Calculated properties

## In2Na2O6Pd (C2/m)
r2SCAN results
effective mass of electrons: 3.70 m_0

## ordered Ga0.5Al0.5N (P3m1)
r2SCAN results
effective mass of electrons: 0.25 m_0

## B4O8Th (C2/c)
r2SCAN results
effective mass of electrons: 7.20 m_0

## Br6SnTlY (P-31c)
r2SCAN+rVV10 results
effective mass of electrons: 1.70 m_0

## Br4CoK2 (P21/m)
r2SCAN+U+rVV10 results
effective mass of electrons: 32.00 m_0

## F4GeMn (C2/c)
r2SCAN+U results
effective mass of electrons: 1.60 m_0

## BiBr8CsZn2 (R-3)
r2SCAN+rVV10 results
effective mass of electrons: 0.78 m_0

## CaS8Si2Y2 (Cc)
r2SCAN results
effective mass of electrons: 4.70 m_0

## CuS4YZr (Imma)
r2SCAN results
effective mass of electrons: 0.25 m_0

## aluminium niobate (C2/m)
r2SCAN results
effective mass of electrons: 2.30 m_0

## BiLiS4U (Imma)
r2SCAN+rVV10 results
effective mass of electrons: 5.70 m_0

## C4H7N3O3 (P21/c)
r2SCAN+rVV10 results
effective mass of electrons: 8.30 m_0

## C30H28N2O4 (P-1)
r2SCAN+rVV10 results
effective mass of electrons: 12.00 m_0

## F10PaRb4 (C2/m)
r2SCAN results
effective mass of electrons: 12.00 m_0

## BaGa4O7 (C2/c)
r2SCAN results
effective mass of electrons: 0.38 m_0

## Cl2F4Tl2W (C2/m)
r2SCAN+U results
effective mass of electrons: 16.00 m_0

## CoFO4S (P-1)
r2SCAN+U results
effective mass of electrons: 7.70 m_0

## CePr2Rb3S6 (C2/m)
r2SCAN+rVV10 results
effective mass of electrons: 0.68 m_0

## B4Li6O12Zn3 (P-1)
r2SCAN results
effective mass of electrons: 0.58 m_0

## RbTaOBr2Cl2 (C2)
r2SCAN+rVV10 results
effective mass of electrons: 2.50 m_0

## Ag2CdF6Tl2 (C2/m)
r2SCAN results
effective mass of electrons: 1.10 m_0

## Bi2LiO6Ru (P21/c)
r2SCAN results
effective mass of electrons: 3.70 m_0

## AuBiIn4Se8 (R3m)
r2SCAN+rVV10 results
effective mass of electrons: 0.24 m_0

## F11Hf2NaV (C2/m)
r2SCAN+U results
effective mass of electrons: 6.30 m_0